## C [Fd-3m], Zr on C's site, charge +1, spin 1/2, about Cs symmetry
HSE06 results
summed spin population Σρ(C): 0.84 electrons
summed spin population Σρ(Zr): 0.16 electrons

## 4H-SiC [P63mc], pair made of Mg on the Si site and vanadium on the Si site, 4H, charge state +1, S = 1, Si(h) and Si(k) sites, approx. Cs symmetry
PBEsol on HSE06 geometries results
summed spin population Σρ(C): 1.76 electrons
summed spin population Σρ(Mg): 0.08 electrons
summed spin population Σρ(Si): 0.15 electrons
summed spin population Σρ(V): 0.00 electrons

## monoclinic HfO2 [P21/c], pair made of C on the O site and Ta on the Hf site, net charge -2, electron spin 1/2, host O site with 4 bonds to Hf averaging 2.20 Å, symmetry close to C1
PBEsol on HSE06 geometries results
summed spin population Σρ(C): 0.02 electrons
summed spin population Σρ(Hf): 0.28 electrons
summed spin population Σρ(O): 0.28 electrons
summed spin population Σρ(Ta): 0.42 electrons